Simulation summary

cubic Sc3BSb (space group Pm-3m, cubic) by isotropic Eliashberg theory in PBEsol → superconducting critical temperature Tc from the isotropic Eliashberg equations 0.0 K
Heusler LuCu2In (space group Fm-3m) by isotropic Eliashberg theory in r2SCAN → superconducting critical temperature Tc from the isotropic Eliashberg equations 0.0 K
cubic PbIrTi6 (space group Pm-3, cubic) by isotropic Eliashberg theory in PBEsol → superconducting critical temperature Tc from the isotropic Eliashberg equations 4.4 K
InTaS2 (space group P-6m2) by isotropic Eliashberg theory in r2SCAN → superconducting critical temperature Tc from the isotropic Eliashberg equations 1.2 K